First-principles data

periclase (magnesium oxide), complex of F on the O site and N on the O site (F<sub>O</sub>–N<sub>O</sub>), charge +1, spin 1/2, about C2 symmetry, nucleus: Mg with 5 O at 2.05 to 2.11 Å and 1 N at 2.17 Å, 2.17 Å from the atom with the most spin, mean of 2 alike
functional: DFT-HSE06
remark: the isotropic part lacks core polarization
²⁵Mg Fermi contact term a<sub>iso</sub>: -4.48 MHz
axial component b of the ²⁵Mg hyperfine tensor (A<sub>∥</sub> = A<sub>iso</sub> + 2b): -1.78 MHz